r2SCAN gives the (101) surface plane of TiSi2O6 (#15) a surface energy σ of 1.36 J/m2.

r2SCAN predicts that the (112) surface plane of La2AlRuO6 (#14) has a surface energy σ of 1.39 J/m2.

r2SCAN predicts that the (001) surface of Ni8Al2Si (I4/mmm) (no spin) has a surface energy σ of 2.46 J/m2.

r2SCAN gives the (100) surface of Hf2FeIr5B2 (P4/mbm) a surface energy σ of 2.73 J/m2.

r2SCAN+U gives the (11-1) surface plane of LiCrF6 (#148) a surface energy σ of 0.18 J/m2.

r2SCAN gives the (100) surface of PrCoSn2 (P21/m) a surface energy σ of 0.91 J/m2.

r2SCAN predicts that the (210) surface plane of cubic Cu2Se (#225) (remark: perhaps lowered by a distortion) has a surface energy σ of 0.07 J/m2.

r2SCAN gives the (130) surface plane of Al2WO6 (#60) a surface energy σ of 1.18 J/m2.

r2SCAN gives the (0001) surface plane of Hf9Ta7N24 (#148) a surface energy σ of 1.45 J/m2.

r2SCAN gives the (01-13) surface plane of Hf5As4 (#164) a surface energy σ of 1.32 J/m2.

r2SCAN predicts that the (10-10) surface of Ca2Bi2O7 (P3121) has a surface energy σ of 1.10 J/m2.

r2SCAN gives the (010) surface of LiNdTi2O6 (Pmc21) a surface energy σ of 1.18 J/m2.

r2SCAN+U gives the (010) surface plane of Ca2MnSnO6 (#14) a surface energy σ of 1.45 J/m2.

r2SCAN predicts that the (001) surface of CuIn2Sn2 (P4bm) has a surface energy σ of 0.45 J/m2.

r2SCAN gives the (130) surface plane of Ac3BC2N (#63) a surface energy σ of 0.82 J/m2.

r2SCAN predicts that the (001) surface of BaHf3Ti6C6O6 (C2/m) has a surface energy σ of 0.74 J/m2.